First-principles data

AlBNAs (#160), -3% equibiaxial strain in (11-20), other strain components zero
functional: PET-OMAD-S (machine-learned potential)
energy relative to the unstrained cell: 26.96 meV/atom
mean in-plane stress, positive in tension: -12.59 GPa

Rb2TiCl4Br2 (#87), lattice fixed to that of Rb2ZrCl4Br2
functional: DFT-PBEsol
remark: without LO-TO splitting
highest zone-center phonon: 331 cm⁻¹

Ca2Cu3Ga (#8)
functional: PET-OMat-S (machine-learned potential)
remark: without LO-TO splitting
highest zone-center phonon: 208 cm⁻¹

MgCd2S3 (#156), (0001) plane strained biaxially by -3%
functional: optB88-vdW
calculated smallest direct gap: 1.318 eV

NiPd5 (#189)
functional: EAM (force field)
shear modulus (Hill average): 50.00 GPa
Young's modulus (Hill average): 137.7 GPa
elastic constant C11: 272.3 GPa
elastic constant C12: 168.6 GPa
elastic constant C13: 129.9 GPa
elastic constant C33: 284.0 GPa

CaGeAs2O8 (#12)
functional: r²SCAN+D3(BJ)
volume: 12.2 Å³ per atom

sulfur dioxide (#41), at a pressure of 1 GPa
functional: r²SCAN+D4
calculated smallest direct gap: 3.540 eV

B1 scandium monosulfide, under uniaxial strain of +2.4% in the [110] direction
functional: DFT-r2SCAN
remark: without LO-TO splitting
highest zone-center phonon: 320 cm⁻¹

InGa4As4Sb (R3m)
functional: vdW-DF3-opt2
remark: doubtful: it includes the strain energy of another functional's geometry
formation energy: -0.20 eV per atom

AuCrS2 (#166), (10-10) plane strained biaxially by -2%
functional: PBEsol+DMFT
largest lasting moment of a d shell in the paramagnet: 3.099 μB
largest instantaneous moment of a d shell: 3.309 μB

NbAuAl (P-6m2)
functional: GAM
remark: without LO-TO splitting
highest zone-center phonon: 345 cm⁻¹

C40 tantalum disilicide (#181)
functional: DFT-r2SCAN
lowest optical phonon at the zone centre (negative if imaginary): 111.8 cm⁻¹